[r2SCAN shifted to the HSE06 gap] CeO12Ta4 (I4/mmm, No. 139): n(E ⊥ c) at 589 nm = 2.24, refractive index nc at 589 nm = 2.43
[DFT-r2SCAN] Sc2Zr (Cmcm): μ_0M_s = 0.097 T, spin polarisation P(EF) = -32 %
[r2SCAN+U] AlBFe2O5 (Pbam, No. 55): VB effective density of states at 300 K = 4.3e+20 cm^-3, ΔE to next VB (same spin) = 0.00 eV, E_VBM − E_VBM(opposite spin) = 0.44 eV
[DFT-r2SCAN] GaNi3Ta2 (P63/mmc, No. 194): average Bader charge of Ta = 0.93 e, average Bader charge of Ni = -0.57 e, average Bader charge of Ga = -0.14 e
[DFT-r2SCAN] gadolinium metal (Cmme, No. 67): maximum spin moment within an atomic sphere = 7.73 μ_B [experiment: Gd (phase not stated): ordered moment = 7 μB (for Gd, 4.2 K, neutron diffraction)]
[DFT-r2SCAN] HfNb (P21/m, No. 11): PDOS(EF) of hafnium 5d orbitals per eV per atom of Hf = 1.05, PDOS(EF) of niobium 4d orbitals per eV per atom of Nb = 1.17
[DFT-r2SCAN] IrLiMnO6 (C2, No. 5): shortest Mn–O bond length = 1.86 angstrom, shortest Ir–O bond length = 1.88 angstrom, shortest Li–O bond length = 2.15 angstrom
[DFT-r2SCAN] Ti3NbAl2 (P-3m1): number of 3d electrons per titanium atom in filled states = 2.9, normalized first moment of the occupied Ti 3d projected density of states about EF = -1.25 eV, number of 4d electrons per niobium atom in filled states = 4.5, normalized first moment of the occupied Nb 4d projected density of states about EF = -1.49 eV, number of 3p electrons per aluminum atom in filled states = 2.5, normalized first moment of the occupied Al 3p projected density of states about EF = -2.18 eV
[DFT-r2SCAN] B21H18K (C2, No. 5): bulk-to-shear modulus ratio = 2.08, longitudinal speed of sound = 3.57 km/s, shear wave velocity = 1.93 km/s, Debye sound velocity vD = 2.15 km/s, T_Debye = 304 K, minimum lattice contribution to the thermal conductivity = 0.93 W/m·K
[DFT-r2SCAN] Al3AuGe2Sr3 (P-62m, No. 189): absorptive part of the interband relative permittivity at 0.5 eV = 6.5, absorptive part of the interband relative permittivity at 0.75 eV = 12, absorptive part of the interband relative permittivity at 1 eV = 19, absorptive part of the interband relative permittivity at 1.25 eV = 34, absorptive part of the interband relative permittivity at 1.5 eV = 36, absorptive part of the interband relative permittivity at 2 eV = 28
[DFT-r2SCAN] Au12InZn6 (R-3, No. 148): unscreened plasma frequency = 6.66 eV, √⟨v_F²⟩ = 10.6 ×10⁵ m/s, interconnect figure of merit ρλ = 12.4 ×10⁻¹⁶ Ω m², minimum plasma energy ħω_p = 6.39 eV, ωp,max = 7.18 eV, ρλ product along the best axis = 10.5 ×10⁻¹⁶ Ω m²
[r2SCAN+U shifted to the HSE06 gap] Nb2O6U (C2/m, No. 12): computed absorption onset energy minus bandgap = 0.01 eV, threshold energy for direct absorption of 10 per micrometer = 2.04 eV, direct optical absorption coefficient α at λ = 589 nm = 15 per μm, ideal solar conversion efficiency of a 0.5 micron thick PV cell without phonon-assisted absorption = 25.4 %
[DFT-r2SCAN] Hf5NbMn6 (Immm): ΔEf = 0.0 eV atom⁻¹
[DFT-r2SCAN] MnPd2Ti (I4/mmm, No. 139): ΔEf = -0.5 eV atom⁻¹
[DFT-r2SCAN] La2ZrPd3Ge4 (P-4m2): bulk modulus = 109 GPa
[DFT-r2SCAN] Zr2N (R-3m): 450 nm reflectance = 42 %, 550 nm reflectance = 48 %, 633 nm reflectance = 52 %, 650 nm reflectance = 52 %
[DFT-r2SCAN] AlBaMg (C2/m, No. 12): V/N = 34 Å^3/atom
[DFT-r2SCAN] Pd2ZnBi (P4/mmm): density of states at the Fermi level = 0.35 per eV per atom
[DFT-r2SCAN] Co4Ge4La (I4/m, No. 87): V/N = 16 Å^3/atom
[DFT-r2SCAN] Ir2LaZn9 (I41/amd, No. 141): V/N = 16 Å^3/atom
[DFT-HSE06] CrLa3Mn3O12Sr (R3, No. 146): computed Eg = 0.9 eV
[DFT-r2SCAN] Ti3RhPtIn3 (P-6): computed energy gap including spin-orbit interaction = 0.00 eV
[DFT-r2SCAN] L10 platinum manganese: number of 3d electrons per manganese atom in filled states = 5.5, normalized first moment of the occupied Mn 3d projected density of states about EF = -3.79 eV, number of 5d electrons per platinum atom in filled states = 9.1, normalized first moment of the occupied Pt 5d projected density of states about EF = -4.02 eV
[DFT-r2SCAN] Au4CaHf (P4/mmm, No. 123): hyperbolic bandwidth = 0.00 eV, average interband ε₂ between 800 and 2500 nm = 26